Simulation summary

crystal	system	functional	remark	result
amorphous phase of InGaZnO4 (270 K/ps quench)	O atom (bonded to 1 In and 2 Zn at 1.84 to 2.03 Å), defect-free, quenched sample 3	r²SCAN	such values missed their lab check; a learned potential made the glass	quadrupole coupling C_Q of ¹⁷O 4.09 MHz; field-gradient asymmetry η 0.64
amorphous In2O3	O atom (bonded to 3 In; 1.99 Å from the defect) at interstitial H (charge +1; as a hydroxyl; nearest metals In at 2.7 Å, In at 2.8 Å, In at 3.1 Å, In at 3.2 Å and In at 3.2 Å)	LAK on r²SCAN geometries	such values missed their lab check; a learned potential made the glass; includes a lasting rearrangement of the glass	quadrupole coupling C_Q of ¹⁷O 3.23 MHz
amorphous In-Ga-Zn oxide (In:Ga:Zn = 2:3:1)	O atom (bonded to 3 Ga; 3.73 Å from the defect) at an O vacancy (charge +2; the missing O was bonded to 1 In and 2 Ga; nearest metals Ga at 2.2 Å, In at 2.3 Å, Ga at 2.4 Å, Ga at 3.4 Å and Zn at 3.5 Å)	r²SCAN	such values missed their lab check; a learned potential made the glass	quadrupole coupling C_Q of ¹⁷O 4.89 MHz; field-gradient asymmetry η 0.33
amorphous InGaZnO_x (In/Ga/Zn molar ratio 1/2/1)	O atom (bonded to 1 In, 2 Ga and 1 Zn; 3.88 Å from the defect) at an O vacancy holding one H (charge -1; as H on metal; the missing O was bonded to 3 Ga; nearest metals Ga at 1.4 Å, Zn at 2.0 Å, Ga at 2.3 Å, Zn at 3.0 Å and Ga at 3.2 Å)	LAK on r²SCAN geometries	such values missed their lab check; a learned potential made the glass; metals trap two of the electrons, and in HSE06 such forms are almost never as stable as charge +1	quadrupole coupling C_Q of ¹⁷O 1.91 MHz
amorphous InGaZnO_x (In/Ga/Zn molar ratio 2/1/3)	O atom (bonded to 1 In and 3 Zn; 3.70 Å from the defect) at interstitial H (charge -1; as a hydroxyl; nearest metals Zn at 2.4 Å, Ga at 2.5 Å, In at 2.7 Å, In at 2.7 Å and In at 2.7 Å)	HSE06 on r²SCAN geometries	such values missed their lab check; a learned potential made the glass; metals trap two of the electrons, and in HSE06 such forms are almost never as stable as charge +1; includes a lasting rearrangement of the glass	quadrupole coupling C_Q of ¹⁷O -3.07 MHz
am-Ga2O3	O atom (bonded to 3 Ga; 3.37 Å from the defect) at an O vacancy (charge +2; the missing O was bonded to 3 Ga; nearest metals Ga at 2.6 Å, Ga at 2.8 Å, Ga at 2.8 Å, Ga at 3.0 Å and Ga at 3.2 Å)	HSE06 on r²SCAN geometries	such values missed their lab check; a learned potential made the glass	quadrupole coupling C_Q of ¹⁷O 3.46 MHz
amorphous InGaZnO_x (In/Ga/Zn molar ratio 3/1/2)	O atom (bonded to 1 In and 2 Ga at 1.86 to 2.17 Å), defect-free, quenched sample 1	r²SCAN	such values missed their lab check; a learned potential made the glass	quadrupole coupling C_Q of ¹⁷O 6.38 MHz; field-gradient asymmetry η 0.35
amorphous In-Ga-Zn oxide (In:Ga:Zn = 1:3:2)	O atom (bonded to 1 In, 1 Ga and 2 Zn; 3.05 Å from the defect) at an O vacancy (charge +2; the missing O was bonded to 1 In, 1 Ga and 1 Zn; nearest metals Zn at 2.4 Å, In at 2.5 Å, Ga at 2.8 Å, Zn at 3.1 Å and Zn at 3.3 Å)	LAK on r²SCAN geometries	such values missed their lab check; a learned potential made the glass	quadrupole coupling C_Q of ¹⁷O -1.86 MHz
non-crystalline In-Ga oxide of metal composition In:Ga = 3:1	O atom (bonded to 3 In and 1 Ga at 1.87 to 2.26 Å), defect-free, quenched sample 4	HSE06 on r²SCAN geometries	such values missed their lab check; a learned potential made the glass	quadrupole coupling C_Q of ¹⁷O -2.09 MHz
amorphous In-Ga-Zn oxide (In:Ga:Zn = 3:1:1)	O atom (bonded to 2 In and 2 Zn; 3.90 Å from the defect) at an O vacancy (charge 0; the missing O was bonded to 2 In and 1 Zn; nearest metals In at 2.0 Å, Zn at 2.1 Å, In at 2.6 Å, In at 2.7 Å and Ga at 3.4 Å)	r²SCAN	such values missed their lab check; a learned potential made the glass; it may ionize in a larger cell	quadrupole coupling C_Q of ¹⁷O -3.10 MHz; field-gradient asymmetry η 0.80
amorphous In-Ga-Zn oxide (In:Ga:Zn = 2:1:2)	O atom (bonded to 2 In and 1 Ga; to 2 In, 1 Ga and 1 Zn without the defect; 2.78 Å from the defect) at an O vacancy holding one H (charge +1; as H on metal; the missing O was bonded to 3 In and 1 Ga; nearest metals Ga at 1.9 Å, In at 2.2 Å, In at 2.4 Å, In at 2.5 Å and Ga at 3.4 Å)	r²SCAN	such values missed their lab check; a learned potential made the glass	quadrupole coupling C_Q of ¹⁷O 3.57 MHz; field-gradient asymmetry η 0.64
amorphous InGaZnO_x (In/Ga/Zn molar ratio 2/2/1)	O atom (bonded to 2 In and 1 Ga at 1.80 to 2.12 Å) (the higher in coupling of 2 such), defect-free, quenched sample 2	LAK on r²SCAN geometries	such values missed their lab check; a learned potential made the glass	quadrupole coupling C_Q of ¹⁷O 4.00 MHz